DFT results

zircon-type HfSiO4, substitutional germanium on the hafnium site (Ge_Hf), in its lowest form at each charge | HSE06 (remark: not checked against measurements) | CTL (0/-2) referenced to the valence band edge, cell volume changed hydrostatically by -1.5%: 4.150 eV | CTL (0/-2) referenced to the valence band edge, cell volume changed hydrostatically by +1.5%: 3.710 eV | Fermi level above E_V at which the stable charge state changes between 0 and -2, with -2% biaxial strain in the (001) plane: 4.467 eV | Fermi level above E_V at which the stable charge state changes between 0 and -2, with +2% biaxial strain in the (001) plane: 3.437 eV | CTL (0/-2) from the valence band edge at -1% strain, [100] uniaxial loading, most favourable orientation: 4.061 eV | CTL (0/-2) from the valence band edge at +1% strain, [100] uniaxial loading, most favourable orientation: 3.814 eV
Mn + I system (two neutral atoms in free space), lowest electronic state found, head-on collision, by centre-of-mass energy | scalar-relativistic PBE0 (remark: not checked against measurements) | distance of closest approach r_0 at E = 1 eV: 1.941 Å | distance of closest approach r_0 at E = 3 eV: 1.838 Å | distance of closest approach r_0 at E = 10 eV: 1.643 Å | distance of closest approach r_0 at E = 30 eV: 1.410 Å | distance of closest approach r_0 at E = 100 eV: 1.122 Å | distance of closest approach r_0 at E = 300 eV: 0.868 Å
α-SnO (space group P4/nmm), Li on Sn's site | DD-RSH-CAM + a hydrogenic model with r2SCAN's band mass (remark: an unsure finite-size correction; the host's gap may be too wide; this method missed its lab check) | charge-state transition level (0/-1) referenced to the VBM: 0.11 eV | charge-state transition level (0/-1) under the CBM: 0.39 eV
P42/nmc-phase Hf0.5Zr0.5O2 whose cation sites are 12.5% Sb and whose O sites are 3.12% vacant, the vacancies compensating the dopant, stress-free, one quasi-random Hf14Zr14Sb4O62 cell | r2SCAN (remark: the same calculation in r2SCAN+rVV10 missed its lab check; the tetragonal cell is distorted, and is tetragonal only on average) | ΔE relative to the polar Pca2_1 phase: -11.5 meV per formula unit
GaF3(01-12) (5-fold-coordinated site), reaction Ga(OCH3)3* → Ga vacancy + Ga(OCH3)3(g) at a top Ga atom (originally bonded to 5 F), 2.01 nm² cell | HSE06-D3(BJ)//r2SCAN+rVV10 (remark: not checked against measurements; a state may be metastable) | energy to desorb the etch product: 4.34 eV
interstitial C at the Σ3 (112)[1-10] symmetric tilt grain boundary in fluorite CoSi2, 0.96 solute atoms per nm² | r2SCAN | minimum C-Si distance: 1.84 Å | minimum C-Co distance: 1.91 Å | Bader charge on the carbon solute: -2.68 e | GB expansion along the plane normal, referenced to the clean GB: 0.01 Å
an O vacancy near the interface of HfO2/SiO2 on Si(001), 0.7 Å into the amorphous SiO2 from interface 1, the upper (001) face of Si against SiO2, total charge 0, reaction: Si-Si + HF → Si-F + H-Si | RPBE + transition-state theory with a kT/h prefactor (remark: one path at one site in one model; an end point may not be fully relaxed; not checked against measurements) | log10 of the backward rate constant in s⁻¹, including ZPE correction, at 125 °C: -17.2 | log10 of the backward rate constant in s⁻¹, including ZPE correction, at 400 °C: -4.6
a-Ta2O5 with an OH site density of 4.7 sites/nm², reaction AcOH → OAc* + H* (by O-H scission; AcOH = acetic acid), 1.27 nm² cell | rev-vdW-DF2//r2SCAN+rVV10 (remark: not checked against measurements; one patch of a glass that a learned potential made; the slab has a lower form) | E(adsorbed products) − E(separated reactants): -1.16 eV
gaseous Ir, name: iridium atom | ωB97M-V//ωB97X-D3(BJ) (remark: not checked against measurements; a ground state's spin is unsure) | adiabatic IP: 8.86 eV
the reaction TiCpCl3* + H* → TiCl3* + CpH* on N/Ti-terminated TiN(100) | harmonic transition-state theory on rev-vdW-DF2 (remark: this method missed its lab check on barriers; the saddle is only one stage's, and another may be higher; a lower minimum lies just before the saddle; DFT didn't follow the whole path) | log10 of the forward rate constant in site⁻¹ s⁻¹ at 200 °C and unit coverages: 11.6 | log10 of the forward rate constant in site⁻¹ s⁻¹ at 300 °C and unit coverages: 11.6 | log10 of the forward rate constant in site⁻¹ s⁻¹ at 400 °C and unit coverages: 11.7
gaseous AsCl2(OtBu), name: (tert-butoxy)dichloroarsine | binary-encounter-Bethe (BEB) theory on Hartree-Fock orbitals with an ωB97M-V threshold (remark: not checked against measurements) | electron-impact TICS at 12 eV: 0.253 Å² | electron-impact TICS at 15 eV: 1.86 Å² | electron-impact TICS at 20 eV: 6.44 Å² | electron-impact TICS at 30 eV: 13.3 Å² | electron-impact TICS at 50 eV: 19.2 Å² | electron-impact TICS at 70 eV: 20.6 Å²
Ta at an W site in a-W4N, mean over sites | RPBE on r2SCAN geometries (remark: not checked against measurements; a learned potential made the glass) | E_f of the substitutional defect relative to bulk Ta and bulk W: -0.41 eV
Au + OH dissociation channel of the isolated Au(OH) molecule | B2GP-PLYP-D3(BJ)//ωB97X-D3(BJ) (remark: not checked against measurements) | D_0: 2.31 eV
amorphous InGaZnO4 quenched at 3 K/ps, In atom (bonded to 6 O; 3.43 Å from the defect) at an O vacancy (charge +2; the missing O was bonded to 1 In, 1 Ga and 2 Zn; nearest metals Zn at 2.1 Å, Zn at 2.2 Å, Ga at 2.2 Å, In at 2.3 Å and Ga at 2.9 Å) | r2SCAN (remark: not checked against measurements; a learned potential made the glass; without the cell's charged background, about 0.2 eV higher per unit of positive charge; with the core hole its sign may differ) | initial-state In 1s binding energy relative to the average for indium in the defect-free film: -0.09 eV | defect-induced initial-state shift in the In 1s binding energy of the same atom: -0.12 eV
an isolated pair of neutral Al and Ar atoms, lowest electronic state found, head-on collision, by centre-of-mass energy | scalar-relativistic r2SCAN (remark: not checked against measurements) | distance of closest approach r_0 at E = 1 eV: 2.207 Å | distance of closest approach r_0 at E = 3 eV: 1.861 Å | distance of closest approach r_0 at E = 10 eV: 1.524 Å | distance of closest approach r_0 at E = 30 eV: 1.243 Å | distance of closest approach r_0 at E = 100 eV: 0.919 Å | distance of closest approach r_0 at E = 300 eV: 0.635 Å
Zr2Cu (space group I4/mmm, #139) | r2SCAN + Boltzmann transport with electron-phonon scattering (remark: this method missed its lab check; the lattice has imaginary phonons at 295 K in one or more functionals) | ρ_a(295 K), phonon-limited: 30.5 micro-ohm cm | ρ_ph along the c axis at 295 K: 39.3 micro-ohm cm | phonon-limited electrical resistivity at 295 K from the direction-averaged conductivity: 33.0 micro-ohm cm | λ_mfp at 295 K, from ρλ/ρ_e-ph: 4.97 nm